Within r²SCAN+rVV10, polar orthorhombic (Pca21) ZrO2 with Gd on 6.25% of the cation sites and compensating vacancies on 1.56% of the O sites ((111) film at -1% biaxial strain, one quasi-random Zr30Gd2O63 cell) is found to have an average QTAIM atomic charge of Gd of 2.21 e, an average QTAIM atomic charge of Zr of 2.68 e and an average QTAIM atomic charge of O of -1.35 e.
the reactant complex of the gas-phase ligand exchange RuOF4 + SiH3N(CH3)2 → RuO(N(CH3)2)F3 + SiH3F (singlet) was studied in ωB97M-V//ωB97X-D3(BJ) (remark: not checked against measurements), where its H(298 K) − ΣH(free reactants, 298 K) equals -100.4 kJ/mol.
Within optB88-vdW//rev-vdW-DF2, conversion of the ring species cyclo[C(CHCH3)CHCHCHCHCH]* to cyclo[C(CHCH2)CHCHCHCHCH]* with release of H* onto Mo(110) (remark: not checked against measurements) is found to have a reaction energy relative to isolated adsorbed species, without coadsorbate interactions of -0.66 eV.
Within HSE06 + transition-state theory with a kT/h prefactor, a Si dangling bond (three Si back-bonds) near the interface of SiO2 on Si0.75Ge0.25(001) coherently strained to Si (0.8 Å into the Si0.75Ge0.25 from interface 2, total charge +1, reaction: Si-H + H in a bond of the channel → bare Si + H2) (remark: one path at one site in one model; the H2 is bound to the site; the reactants have a lower arrangement; this method missed its lab check) is found to have a common logarithm of the forward rate coefficient in s⁻¹, with zero-point correction, at 125 °C of 3.0 and a common logarithm of the forward rate coefficient in s⁻¹, with zero-point correction, at 400 °C of 7.3.
Within transition-state theory on rev-vdW-DF2//r²SCAN+rVV10, the reaction [C2H3O2]* + Hf(NO3)4 → NO3* + [C2H3O2]Hf(NO3)3* at a full inhibitor layer of acetic acid (bound by AcOH → C2H3O2* + ½ H2; 7.4 per nm²) on bare W(110) (1.48 nm² cell, gas at 10 Pa) (remark: not checked against measurements; from a constrained structure, not a true saddle; its electronic state is in doubt; the adsorbed precursor is ionized, so this holds only at about one per cell; with estimated vibrations) is found to have a base-10 logarithm of the unimolecular rate constant from the adsorbed state in s⁻¹ at 250 °C of -32.6.
Within HSE06 on r²SCAN geometries, aluminum oxide (space group R-3c) (corundum-type structure, in tension along [10-10], other stresses relaxed) (remark: the same calculation in r2SCAN missed its lab check) is found to have an ideal tensile strength estimated at the r2SCAN peak strain of 28.7 GPa.
One HCl molecule in SiO2 glass with six Si atoms per OH group (represented by Si36O75H6) was studied in transition-state theory on r²SCAN on r²SCAN+rVV10 geometries (remark: not checked against measurements; the glass is a bond-switching model; may hold only below about 10^5 Pa; uncertain by an order of magnitude or more; a real film may be far more permeable; in some cells the top is approximate, as no saddle converged, or a lower path may be missing), where its common logarithm of the infinite-dilution permeability in mol m⁻¹ s⁻¹ Pa⁻¹ at T = 25 °C (median of 5 supercells) equals -32.9.
Within HSE06, interstitial Li in BN (space group F-43m) (in the lowest form on its migration path) (remark: not checked against measurements) is found to have a trace of the relaxation volume tensor for q = +1, E_F at the VBM of 5.7 Å^3 and a defect relaxation volume in charge state +1 at E_F = E_CBM of 6.2 Å^3.